Calculated properties

According to r2SCAN, BaAu2 (space group P6/mmm) has a heat of formation of -0.82 eV per atom.
According to r2SCAN, Cu7Rh (space group Fm-3m, #225) has a heat of formation of 0.00 eV per atom.